DFT results

| compound | symmetry | case | theory | remark | result |
|---|---|---|---|---|---|
| In-Ga-Zn oxide (amorphous, 2:3:1 metal atomic ratio) | - | O atom (bonded to 2 Ga at 1.83 to 1.89 Å), defect-free, quenched sample 7 | r2SCAN meta-GGA | such values missed their lab check; a learned potential made the glass | oxygen-17 quadrupolar coupling C_Q -4.61 MHz; η (EFG) 0.69 |
| In-Ga-Zn oxide (amorphous, 1:3:6 metal atomic ratio) | - | Zn atom (bonded to 4 O; 3.68 Å from the defect) at an O vacancy holding one H (charge -1; as H on metal; the missing O was bonded to 1 Ga and 3 Zn; nearest metals Zn at 1.5 Å, Ga at 1.7 Å, Zn at 2.0 Å, Zn at 2.3 Å and Ga at 3.5 Å) | HSE06 on r2SCAN geometries | such values missed their lab check; a learned potential made the glass; metals trap two of the electrons, and in HSE06 such forms are almost never as stable as charge +1 | ⁶⁷Zn quadrupole coupling C_Q (eQV_zz/h) 28.9 MHz |
| am-Al2O3 with a surface F concentration of 7.2 at./nm² | - | surface O atom (bonded to 2 Al, and to Si of the adsorbate; 1.9 Å below the adsorbate-free surface's top heavy atom) beside reacted SiHCl3 (split into Cl2HSi (on O) and Cl (on Al)), coverage 0.90 per nm² | PBEsol ΔSCF on r2SCAN+rVV10 geometries | its lab check passed, but had no case like this; one small patch, and a learned potential made the glass; the surface is metastable, as it has a lower form; other products may be lower | O 1s binding energy (referenced to the vacuum level of the adsorbate-free surface, calibrated to one measured line) 538.62 eV; ΔBE(O 1s) vs. the substrate peak 0.88 eV |
| unfunctionalized NiAl(110) | - | ordered monolayer of the phosphonic acid C18H39O3P (R-PO(OH)2 → RPO3* + H2, R = octadecyl), 3.46 molecules per nm², 2 per cell | rev-vdW-DF2 | the molecules pull a cation off the surface, and may etch it | number of tail bonds in the gauche conformation 0 per cell; average number of bonds to the surface 4 per molecule; mean bonding distance between oxygen in the molecule and aluminum in the surface 1.90 Å; length of the bond between the molecule's oxygen atom and the surface nickel atom 2.30 Å |
| a parallel bilayer of CdI2-type ZnCl2 on PtS2 sliding from AbC AbC to AbC BcA stacking | - | sites lettered from the bottom, anions in capitals, strained to a common lattice | r2SCAN+rVV10 | not checked against measurements | a-axis lattice constant 3.527 Å; ε_biax(PtS2 layer) -0.01 %; biaxial strain of the CdI2-type ZnCl2 layer 0.02 %; change in the electrostatic potential step (top vacuum minus bottom vacuum) -58.2 mV; switchable 2D polarization (half the absolute change in out-of-plane dipole moment per unit area) 0.258 pC/m; interlayer binding energy (in AbC BcA stacking) 14.84 meV/Å² |
| reaction 2 MoF6(g) + 4 (CH3)3CNH2(g) → Mo2N(s) + 4 CH3C(CH2)CH3(g) + 3/2 N2(g) + 12 HF(g) | - | - | optB88-vdW//rev-vdW-DF2 | this method missed its lab check, putting depositions too far uphill | ZPE-uncorrected reaction energy (electronic energies only) 8.39 eV; reaction Gibbs energy at 200 °C with all gaseous species at partial pressures of 1 bar -0.57 eV; reaction Gibbs energy at 300 °C with all gaseous species at partial pressures of 1 bar -2.25 eV; reaction Gibbs energy at 400 °C with all gaseous species at partial pressures of 1 bar -3.94 eV |
| polar orthorhombic (Pca21) HfO2 with Nd on 6.25% of the cation sites and compensating vacancies on 1.56% of the O sites | - | (001) film at 0% biaxial strain, one quasi-random Hf30Nd2O63 cell, lowest unconstrained path found for polarization reversal in 32 formula units | HSE06 on r2SCAN+rVV10 geometries | 4f levels left out | calculated band gap (at the transition state) 5.05 eV |
| amorphous ternary oxide containing gallium and zinc in a mole ratio of 5 to 1 | - | O atom (bonded to 2 Ga and 1 Zn; 3.54 Å from the defect) at interstitial H (charge -1; as a hydroxyl; nearest metals Ga at 2.3 Å, Ga at 2.4 Å, Ga at 2.6 Å, Zn at 2.7 Å and Ga at 3.1 Å) | r2SCAN meta-GGA | not checked against measurements; a learned potential made the glass; metals trap two of the electrons; without the cell's charged background, about 0.2 eV higher per unit of positive charge; with the core hole its sign may differ | initial-state chemical shift of the O 1s binding energy from its mean in the defect-free film -0.35 eV; ΔEB(O 1s, initial state) with respect to the same site in the defect-free cell -0.12 eV |
| F2 adsorption on fluorinated bixbyite In2O3(111), bridging F coverage 3.4 nm⁻² | - | coverage 0.56 per nm², reacted: split into 2 × F (on In), 1 F-F bond opened | rev-vdW-DF2//r2SCAN+rVV10 | not checked against measurements; other products may be lower | energy change on reactive adsorption of the gas-phase molecule (negative if exothermic) -2.85 eV |
| gas-phase ion-pair formation e⁻ + NbPhCl4 → NbCl4⁻ + Ph⁺ + e⁻ | - | - | ωB97M-V//ωB97X-D3(BJ) | not checked against measurements; far from the other functionals | thermodynamic threshold (T = 0 K) 7.38 eV |
| AlN (wurtzite), Sr content 25% and Hf content 25% of cation sites | - | stress-free, one quasi-random Al24Sr12Hf12N48 cell, uniform polarization reversal through the layered hexagonal structure | DFT-LDA | the same calculation in r2SCAN+rVV10 missed its lab check; real films switch at far lower fields | intrinsic coercive field from the maximum slope of the switching path, forward 24.7 MV/cm; intrinsic Ec from the steepest slope of the path (backward) 15.5 MV/cm |
| baddeleyite-type hafnia | - | In_Hf–Sn_Hf, charge -1, atom: O with 2 Hf at 2.12 to 2.24 Å, 1 Sn at 2.14 Å and 1 In at 2.26 Å, 2.1 Å from the defect | r2SCAN ΔSCF | such values missed their lab check | ΔEB(O 1s) relative to the same site in the perfect lattice -0.36 eV; O 1s binding energy minus its site-averaged value in the defect-free lattice -0.12 eV; initial-state contribution to the O 1s core-level shift relative to the same site in the perfect crystal -0.23 eV; final-state term of the O 1s CLS (referenced to the equivalent site in the defect-free bulk) -0.13 eV |
| A-type lanthana | - | Zr_La–v_O, charge -2, spin 3/2, on the O site with 4 La at a mean 2.39 Å, about C3v symmetry, nucleus: Zr with 3 O at 2.06 Å, part of the defect, 3.42 Å from the atom with the most spin | DD-PBE0 on HSE06 geometries | not checked against measurements | CQ(⁹¹Zr) -87.8 MHz |
| amorphous In-Zn oxide (In:Zn = 1:2) | - | Zn atom (bonded to 4 O; 3.91 Å from the defect) at an O vacancy holding two H (charge 0; as two H on metals; the missing O was bonded to 1 In and 3 Zn; nearest metals Zn at 1.9 Å, Zn at 2.0 Å, In at 2.1 Å, Zn at 2.7 Å and Zn at 2.9 Å) | HSE06 on r2SCAN geometries | such values missed their lab check; a learned potential made the glass | ⁶⁷Zn quadrupole coupling C_Q (eQV_zz/h) 26.9 MHz |
| the aqueous cleavage of the W-O bond of WO2(OH)-OWO2OH (a cluster model of WO3) by HF | - | 3 further explicit waters, etchant at 1 mol/L, a path on which the metal first binds the new group | ωB97M-V/SMD//B3LYP-D4 | this method missed its lab check; the metal has fewer neighbors than in many solids, so may react far more easily than its film; the metal may hold too few waters; ωB97M-V's barriers on metals are below measured ones; forms with a further bridge, which can be much lower, were left out | gas-phase electronic contribution to the activation free energy at 25 °C -53.5 kJ mol⁻¹; contribution of implicit solvation to the free energy of activation at 25 °C 127.8 kJ mol⁻¹; vibrational zero-point term in the activation Gibbs energy at T = 25 °C -16.3 kJ mol⁻¹; thermal enthalpy contribution to the Gibbs free energy of activation at 25 °C -2.0 kJ mol⁻¹ |
| In-Ga-Zn oxide (amorphous, 2:1:1 metal atomic ratio) | - | O atom (bonded to 3 In; 2.63 Å from the defect) at an O vacancy holding one H (charge -1; as H on metal; the missing O was bonded to 1 In, 1 Ga and 1 Zn; nearest metals Ga at 1.5 Å, In at 1.8 Å, Zn at 2.1 Å, In at 3.6 Å and In at 3.6 Å) | LAK on r2SCAN geometries | such values missed their lab check; a learned potential made the glass; it may ionize in a larger cell; metals trap two of the electrons, and in HSE06 such forms are almost never as stable as charge +1 | oxygen-17 quadrupolar coupling C_Q 3.49 MHz |
| TS for inward diffusion of H at Ru(10-10) | - | the most weakly bound atom of an adsorbed layer of 14.4 H atoms/nm² (10 per cell), with the others left on the surface, between its most stable site on the surface and that up to 2.15 Å deep | rev-vdW-DF2 | the saddle leads to a state with another adatom moved | signed vertical distance of H above the clean slab's top atoms -0.49 Å; d_min(H–Ru) 1.67 Å; d(H–H) to the nearest other atom of the adlayer 2.23 Å; Bader charge on H -0.19 e |
| bare Si0.5Ge0.5(100), with buckled dimers (p(2×2)) | - | C atom (in C2H6N; bonded to 3 H and N; one of 2 alike) of reacted Sn(NMe2)4 (split into C6H18N3Sn (on Ge and Si) and C2H6N (on Si)), coverage 0.82 per nm² | HSE06 ΔSCF on r2SCAN+rVV10 geometries | its lab check passed, but had no case like this; one random arrangement of the alloy; other products may be lower | C 1s binding energy (referenced to the vacuum level of the adsorbate-free surface, calibrated to one measured line) 290.34 eV |
| a shorted capacitor of tetragonal (P4mm) PbZr0.5Ti0.5O3 (001) between Au(001) electrodes | - | 16 cation planes thick, ending in (Zr,Ti)O2 below and PbO above, ordered alloy, fcc Au strained to fit the film, abrupt single-domain model, polarized toward the top interface | r2SCAN+rVV10 | the same calculation in HSE06 missed its lab check; sensitive to the k-mesh | Φn (P pointing away from the interface) 2.01 eV; electron Schottky barrier height with polarization pointing toward the interface 0.91 eV; φBp at the interface where P points from the electrode into the film 0.81 eV; Schottky barrier for holes ΦBp (P toward the contact) 1.91 eV |
| splitting of Ge(OH)F2-OSiH3 (model cluster for the oxide of SiGe) at its Ge–O bond with HF2⁻ as the etchant in aqueous medium | - | 3 further explicit waters, etchant at 1 mol/L, associative path | ωB97M-V/C-PCM//B3LYP-D4 | this method missed its lab check | overall free-energy barrier ΔG‡ (25 °C, largest climb from the reactants or any earlier minimum, even an off-pathway one) 42.8 kJ mol⁻¹; log10 of the per-bond transition state theory rate in s⁻¹ at 25 °C in 1 M etchant 5.3 |
| wurtzite ZnO | P63mc | Ag on Zn's site next to interstitial Li, charge +1, Cs symmetry | r2SCAN meta-GGA | - | average Li–O bond length over 2 bonds to the defect Li 1.838 Å; net integrated spin magnetization 1 μ_B |
| YAl3N4 | Cm | Pd_Al defect, an ordered alloy, on the 2a site with 4 N neighbours at a mean 1.95 Å | r2SCAN meta-GGA | - | closest palladium–nitrogen distance, charge state -2 2.15 Å; Pd off-site displacement, q = -2 0.59 Å; closest palladium–nitrogen distance, charge state -3 2.14 Å; Pd off-site displacement, q = -3 0.80 Å |
| wurtzite GaN | P63mc | Li on Ga's site next to Sc on Ga's site, charge -1, spin 1/2, about C1 symmetry, nucleus: Ga with 4 N at 1.93 to 1.95 Å, 1.94 Å from the atom with the most spin, the higher in isotropic coupling's size of 2 such | HSE06 hybrid DFT | - | ⁶⁹Ga quadrupolar coupling constant CQ 13.3 MHz; quadrupole asymmetry parameter 0.24; N↑ − N↓ in the atom's Voronoi cell -0.006 electrons; Ns↑ − Ns↓ in the atom's PAW sphere -0.006 electrons; integrated p spin density inside the atomic PAW sphere -0.011 electrons; Nd↑ − Nd↓ in the atom's PAW sphere 0.009 electrons |
| reaction Ir(MeCp)(chd)* → Ir(cyclo[CH2CHCHCHCHCH])(MeCp)* + H* on Ir(211) precovered with 7.7 O per nm² | - | 1.82 nm² cell, chd: 1,3-cyclohexadiene | r2SCAN+rVV10//rev-vdW-DF2 | the same calculation in rev-vdW-DF2 missed its lab check on clean surfaces' barriers; an adsorbate's ring lies on the surface, and has nearly left its metal; an adsorbed state may be short-lived; the barrier may be far too high, as the path may not begin at the reactant's lowest pose | activation energy from the adsorbed reactant 0.77 eV |